* CuGa2SeS3 [P1, triclinic]: r2SCAN mean Cu Bader volume 13.7 Å^3, mean Ga Bader volume 13.0 Å^3, mean Se Bader volume 29.2 Å^3, mean S Bader volume 26.6 Å^3
* YCuGa2 [R-3m, rhombohedral]: r2SCAN width of the energy range where the principal components of Re ε differ in sign 0.00 eV, avg. Im ε_inter for λ from 800 to 2500 nm 20
* Co2FeGe [P4/mmm, tetragonal]: r2SCAN real relative permittivity (n² − k²) at 633 nm 8.2, optical dielectric constant (imaginary part, 633 nm) 29
* CrRh3S4 [P-43m]: r2SCAN (remark: elastically unstable) mass density 5.05 g/cm^3